Task: estimate the transition-state theory on optB88-vdW//r2SCAN+rVV10 result for the reaction MoF6 → MoF5* + F* at a full inhibitor layer of bis(dimethylamino)dimethylsilane (bound by SiMe2(NMe2)2 → SiC4H12N* + C2H6N*; 1.1 per nm²), less one molecule per cell, on bare TiN(100) (1.78 nm² cell, gas at 10 Pa) (remark: not checked against measurements; a higher saddle may lie on the way; the rate leaves out the wait in a deeper state, so may be far too fast; with estimated vibrations).
Answer: E_a(from adsorbed state, 400 °C) in the Arrhenius rate law 0.62 eV, lg(k/s⁻¹) for the reaction starting from the adsorbed state, 400 °C 8.6, log10 of the back-reaction rate constant in s⁻¹ at 400 °C -4.2 and log10 of the reactive sticking coefficient at 400 °C 0.0

Q: What does PBE0-D3(BJ)/SMD//B3LYP-D4 give for Ti–O bond cleavage in Ti(OH)₂F-OTi(OH)₃ (a cluster model of TiO₂) by H₃PO₄ in aqueous solution (3 added explicit waters, c(etchant) = 1 mol/L, via initial addition of the new group to the metal) (remark: this method missed its lab check; rough, as its top isn't a saddle; the metal has fewer neighbors than in many solids, so may react far more easily than its film; the metal may hold too few waters; ωB97M-V's barriers on metals are below measured ones; forms with a further bridge, which can be much lower, were left out)?
A: The Δ‡G at 25 °C (greatest increase from the reactants or any preceding local minimum, counting those off the path) is 47.7 kJ/mol and the log10 of the per-bond transition state theory rate in s⁻¹ at 25 °C in 1 M etchant is 4.4.